{"formula": "B_Si–H complex near the Si(001)/SiO2 interface", "case": "d_int = 3.7 Å (in Si, from interface #1)", "xc": "TASK", "remark": "one site in one model; one charge is only metastable; the passivant doesn't stay bonded at the defect; its depth differs with its charge; the same calculation in HSE06 missed its lab check", "(0/-1) charge transition level above the Si VBM [eV]": 1.19, "(-1/-2) charge transition level above the Si VBM [eV]": 1.33}